Calculated properties

- tetragonal CuPdTi2 [I4/mmm]: r²SCAN 400–700 nm absorption cross section per volume of a sphere in water in the small-particle limit 19 μm²/μm³, 700–1350 nm absorption cross section per volume of a sphere in water in the small-particle limit 5.5 μm²/μm³
- tetragonal Pt2NbTi [P4/mmm]: r²SCAN mean Bader atomic volume of titanium 9.8 Å³, mean Bader atomic volume of niobium 13.3 Å³, mean Bader atomic volume of platinum 20.0 Å³
- cubic Mo4GaTe8 [F-43m]: r²SCAN+rVV10 mean energy of the filled tellurium 5s states measured from the valence band edge -11.44 eV, number of 5p electrons per tellurium atom in filled states 4.1, mean energy of the filled tellurium 5p states measured from the valence band edge -3.12 eV
- hexagonal Co6ScSi4 [P-6m2]: r²SCAN DOS at the Fermi level 0.45 per eV per atom
- triclinic C14H16F2O2 [P-1]: r²SCAN+rVV10 number of 2p electrons per fluorine atom in filled states 5.3, mean energy of the filled fluorine 2p states measured from the valence band edge -5.20 eV
- La3ZrP5 [P63/mcm]: r²SCAN volume per atom 22.5 A^3/atom
- PdAu2Al2 [Cmc21]: r²SCAN second-order elastic constant C44 25.6 GPa, second-order elastic constant C55 44.3 GPa, second-order elastic constant C66 27.0 GPa
- CsAg3SeS [P3m1]: r²SCAN+rVV10 shifted to the HSE06 gap refractive index perpendicular to the c axis at 589 nm 2.46, index of refraction for c-polarized light (589 nm) 2.33